Task: estimate the HSE06-D3//r²SCAN+rVV10 result for octafluorocyclobutane adsorbed on bare β-Si3N4(0001) (coverage 0.67 per nm², reacted: split into C4F5 (on N and Si) and 3 × F (on Si), 3 C-F bonds opened) (remark: not checked against measurements; the surface is metastable, as it has a lower form; other products may be lower).
Answer: reactive adsorption energy from the gas (negative if exothermic) -6.99 eV

Task: estimate the DFT-PBEsol result for In hopping between interstitial positions in gallium monophosphide (path: the lowest for long-range travel, charge +1) (remark: a rival form or path lies close; not checked against measurements).
Answer: volume of migration, defined as +∂Em/∂p -1.1 Å³, biaxial strain sensitivity of the activation energy for migration, (001) plane, tension positive, signed minimum over orientations -6 meV/%, highest slope of migration energy vs. tensile biaxial strain in the (001) plane among hop orientations 31 meV/%, lowest (signed) strain coefficient of the migration energy among orientations, under uniaxial tension along [110] -33 meV/% and upper limit over orientations of the slope of hopping barrier versus tensile strain, uniaxial loading along [110] 48 meV/%

Q: What does DFT (r2SCAN) give for vacancy-trapped nitrogen in osmium in P6₃/mmc (vacancies in equilibrium, under 1 bar of N2, if no compound forms) (remark: not checked against measurements)?
A: The log10 of the nitrogen solubility (atoms per host atom) at 100 °C is -63.8, the log10 of the nitrogen solubility (atoms per host atom) at 400 °C is -37.2 and the log10 of the nitrogen solubility (atoms per host atom) at 800 °C is -24.8.

Task: estimate the HSE06 on r²SCAN geometries result for Pd_Ge at the perfect screw dislocation in germanium in Fd-3m (Burgers vector 1/2⟨110⟩, line along ⟨110⟩, core structure: glide set, reconstructed with a double period, one defect per 16.1 Å of line) (remark: not checked against measurements; an electronic state is unsure).
Answer: most stable charge state at the dislocation core with the Fermi level 48% of the way up the gap 0.00 e, lowest-formation-energy charge state in the bulk crystal, EF − EV = 48% of Eg 0.00 e, ε(+1/0) − E_VBM in the bulk 0.07 eV, ε(0/-1) − E_VBM in the bulk 0.44 eV and ε(-1/-2) − E_VBM in the bulk 0.65 eV